Computed values

Calculations on Pt on Ti's site in rock-salt TiN [Fm-3m] with RPBE (remark: not checked against measurements) yield a P_min, lowest principal value of the elastic dipole tensor Pij (P > 0 for expansion) of 10.3 eV, a second-largest principal component of the elastic dipole tensor (positive if the defect expands the lattice) of 10.3 eV and a P1 (elastic dipole principal values ordered P1 ≥ P2 ≥ P3, positive for dilatation of the crystal) of 14.8 eV.
With HSE06, we obtain for a V(In) center in InGaZnO₄ (indium gallium zinc oxide) [P2/m] (cation-ordered supercell, global-minimum configuration found per charge state) (remark: a doubtful state; the supercell may bias an open shell's anisotropy; not checked against measurements) a minimum principal component of the elastic dipole tensor for q = 0 (positive = expansive) of 1.7 eV, a middle principal value of the elastic dipole tensor Pij at q = 0 (positive = expands the crystal) of 4.7 eV and a P1 in the 0 charge state (elastic dipole principal values ordered P1 ≥ P2 ≥ P3, positive for dilatation of the crystal) of 14.6 eV.
With r²SCAN, we obtain for Ge(Si)-V(Si) in beta-trisilicon tetranitride (lowest-energy structure taken separately for each charge) (remark: not checked against measurements) a lowest principal value of the elastic dipole tensor for q = -2, EF = E_VBM (positive = expansive) of -4.9 eV, a middle eigenvalue of the elastic dipole tensor, charge state -2, EF at the valence band maximum (positive for lattice expansion) of 7.3 eV and a largest eigenvalue of the defect force-dipole tensor at charge -2, with the Fermi level at the valence band edge (positive when the defect expands the lattice) of 10.9 eV.
Calculations on N(C)-O(C) in diamond (carbon) (lowest-energy structure taken separately for each charge) with r²SCAN yield a lowest principal value of the elastic dipole tensor for q = +1, EF = E_VBM (positive = expansive) of -5.0 eV, a middle eigenvalue of the elastic dipole tensor, charge state +1, EF at the valence band maximum (positive for lattice expansion) of -5.0 eV and a largest eigenvalue of the defect force-dipole tensor at charge +1, with the Fermi level at the valence band edge (positive when the defect expands the lattice) of 27.4 eV.